Calculated properties

Calculations on an O atom (neighbours Ga at 1.82 Å (which has 4 O), Zn at 2.01 Å (4 O), In at 2.06 Å (4 O); 2.95 Å from the defect) at an O vacancy (charge +1; the missing O was bonded to 3 In and 1 Ga; nearest metals In at 2.1 Å, In at 2.2 Å, In at 2.3 Å, Ga at 2.3 Å and Ga at 3.3 Å) in non-crystalline InGaZnO4 with LAK on r2SCAN geometries (remark: a learned potential made the glass; it may ionize in a larger cell; this form is never the stable one in HSE06) yield a net s spin on the atom (in its PAW sphere) of 0.004 electrons and a net p spin on the atom (in its PAW sphere) of 0.045 electrons.